{"formula": "initially bare wurtzite ZnO(10-10) with 4.5 O per 100 Å² each replaced by 2 F", "case": "1.34 nm² surface cell", "xc": "r²SCAN+rVV10", "remark": "from a provisional projection", "⟨ICOHP⟩ of intact Zn–O back bonds, before modification, surface Zn sites taking up 1 added F [eV]": -2.10, "mean ICOHP of the intact Zn–O back bonds after modification, for surface Zn bonded to 1 added F [eV]": -2.16}
{"formula": "gaseous Ga(C5Me5)⁺", "case": "doublet, cation of: (pentamethylcyclopentadienyl)gallium", "xc": "ωB97X-D3(BJ)", "remark": "a structure keeps a stray imaginary mode", "zero-point energy EZP [eV]": 5.990}
{"formula": "gas-phase reaction Al(N(CH3)2)2(Me-amd) → Al(CH3NC(CH2)NCH3)(N(CH3)2) + HN(CH3)2", "case": "Me-amd: N,N'-dimethylacetamidinate", "xc": "r²SCAN+rVV10//PBE0-D3(BJ)", "remark": "the same calculation in ωB97M-V missed its lab check on main-group barriers; the saddle lies below the separated products", "activation enthalpy at 298 K (one step) [kJ/mol]": 155.7}
{"formula": "O-deficient orthorhombic Pca2_1 HfO2 with uncompensated vacancies on 1.56% of the O sites", "case": "stress-free conditions, Hf32O63 computational cell, 32 formula units reversing polarization by the lowest-barrier unconstrained path located", "xc": "r²SCAN+rVV10", "V‡ per cation site [Å^3]": 32.79, "calculated energy band gap (at the transition state) [eV]": 2.1}
{"formula": "N atom transfer from adsorbed HCN to the Si-terminated C54-TiSi2(111) surface, leaving CH*", "xc": "rev-vdW-DF2", "remark": "not checked against measurements", "reaction energy with each species adsorbed separately [eV]": -0.82}
{"formula": "Mn2(CO)10 adsorbed on the hydroxylated (0001) surface of α-Al2O3, with 15.3 bridging OH groups per nm²", "case": "molecular adsorbate, areal density 0.73 nm⁻²", "xc": "HSE06-D3//r²SCAN+rVV10", "remark": "not checked against measurements", "adsorption energy (negative if bound) [eV]": -0.76}
{"formula": "lanthanum-doped Al0.75Sc0.25N, hexagonal BN-like polymorph with planarity enforced, 2.08% cation-site doping", "case": "σ = 0, single SQS configuration, Al35Sc12LaN48", "xc": "PBEsol", "remark": "not checked against measurements", "unit-cell edge length a [Å]": 3.422, "c-axis lattice parameter [Å]": 4.278}
{"formula": "TiN (100), bare", "case": "reaction MoCl5 → MoCl4* + Cl* at a full inhibitor layer of hexanethiol (bound by HexSH → C6H13S* + ½ H2; 5.6 per nm²), less one molecule per cell,, cell footprint 1.78 nm², gas pressure set to 10 Pa", "xc": "transition-state theory on optB88-vdW//r²SCAN+rVV10", "remark": "not checked against measurements; from a constrained structure, not a true saddle; the inhibitors move aside, over an unknown barrier; the top may be a constrained point on the way into the layer; with estimated vibrations", "decadic logarithm of the reaction probability per incident molecule at 400 °C": -1.8}